Sr2Pd3Ag4 in Fmmm by DFT-r2SCAN -> mass density 8.38 g cm⁻³
Au5As in #123 by DFT-r2SCAN -> calculated band-gap energy 0.00 eV
Sr2MnInTe5 in Cmc21 by r2SCAN+rVV10 -> ΔHf -1.08 eV atom⁻¹
La2Rh4GeSb3 in #115 by DFT-r2SCAN -> average Bader charge of La 1.59 e, average Bader charge of Rh -0.81 e, average Bader charge of Ge -0.02 e, average Bader charge of Sb 0.02 e